According to r²SCAN, LiAlW2Si3N8 [P63/mmc] has an atomic volume of 10.5 Å³ per atom.
At the r²SCAN+U level, HgNi3O2(TeO3)2 [R-3m, no. 166] shows a bulk modulus of 88 GPa.
At the isotropic Eliashberg theory in r²SCAN level, Cu4Sn3Ge [P-6m2] shows a superconducting critical temperature T_c from the isotropic Eliashberg equations of 0.4 K.
At the r²SCAN level, a (001) slab of Mg3Ga3N5 (magnesium gallium nitride) [P2/m, no. 10] shows a surface energy per unit area of 0.71 J/m^2.
According to AMSET without the carriers' screening of phonons (r²SCAN's bands fitted to HSE06's, with spin-orbit coupling), Os2HfSi [Fm-3m] (temperature: 900, bands: hse06, carriers: holes, doping: 19) has an AMSET hole drift mobility at T = 900 K of 91 cm²/Vs, an AMSET-calculated p-type mobility at 900 K along the axis with the second-highest mobility of 91 cm²/Vs, a polar optical phonon (POP) fraction of intrinsic hole scattering at 900 K of 90 %, an inverse hole lifetime due to polar phonons in the impurity-free crystal at 900 K of 71.2 per ps, a hole mobility at p = 10¹⁹ cm⁻³ and 900 K (AMSET) of 86 cm²/Vs and an electrical conductivity σ computed with AMSET for 10¹⁹ cm⁻³ hole doping at 900 K of 138 S/cm.
At the r²SCAN level, ZnB4N4 [P-3m1, no. 164] shows a modulus of rigidity of 80 GPa and a tensile modulus of 195 GPa.
At the DD-r²SCANH with spin-orbit coupling level, Y2O2Te [I4/mmm] shows a DD-r2SCANH minimum direct gap minus fundamental gap of 1.16 eV.
At the r²SCAN level, Ba2SrPbMn3O10 [Cmc21, no. 36] shows an atomic volume of 13.4 Å³ per atom.
According to r²SCAN, Ca2Rh3Sb [R-3m] has a computed band gap E_g of 0.00 eV.
At the Boltzmann equation in r²SCAN level, ordered ZnGe0.5Si0.5P2 [I-4, no. 82] shows a wave-like tunneling fraction of the lattice thermal conductivity at room temperature from the Boltzmann transport equation with r2SCAN of 0.30 %, a highest-to-lowest directional ratio of lattice thermal conductivity κ_l at room temperature obtained by solving the BTE with r2SCAN force constants of 1.06, a smallest eigenvalue of the κ_L tensor at room temperature (r2SCAN-BTE) of 29.44 W/(m K), a r2SCAN BTE mode-averaged phonon linewidth normalized by frequency at room temperature of 0.74 % and a directionally averaged lattice contribution to the thermal conductivity at room temperature (DFT, r2SCAN) of 30.65 W/(m K).
According to r²SCAN, ZrSn2O6 (zirconium tin oxide) [Pmn21, no. 31] has a bulk modulus of 208 GPa.
At the r²SCAN, for the best-conducting or the mean polarisation level, CaNd3Te4 [R-3m] (remark: above a zero of ε1 at 0.79 eV that is too damped to count) shows a ħω_p of the lowest plasmon (most conductive polarisation or polarisation average) of 14.17 eV.
According to HSE06, TiSn2SiO6 [R3m] has an atomic volume of 11.2 Å³ per atom.
At the r²SCAN level, Mg2Cu3Ge (magnesium copper germanide) [R-3m, no. 166] shows a r2SCAN logarithmically averaged phonon energy ħω_log of 17.0 meV and an electron–phonon coupling constant times mean square phonon energy in r2SCAN of 107 meV².
At the r²SCAN+rVV10 level, Ga3AsS3 [R3m, no. 160] shows a ρ of 4.24 g/cc, an energy above the convex hull of competing phases of 30 meV atom⁻¹ and an E_coh of 3.73 eV atom⁻¹.
At the r²SCAN level, Li2BeGeS4 [Pna21, no. 33] shows a modulus of rigidity of 26 GPa and a tensile modulus of 66 GPa.